Computed values

crystal & method & remark & lowest hopping diffusion barrier [eV] \\
\hline
a single W adatom on graphene under 3% of biaxial tension & rev-vdW-DF2 & the same calculation in r2SCAN+rVV10 missed its lab check on barriers; assumes that the spin changes freely along the path; functionals disagree on its spin & 0.264 \\
single tantalum atom on the (110) face of aluminum & PBEsol & the same calculation in r2SCAN+rVV10 missed its lab check on barriers; the adatom is metastable, as it's lower once it enters or rearranges the surface; it may sink or react before it hops & 2.479 \\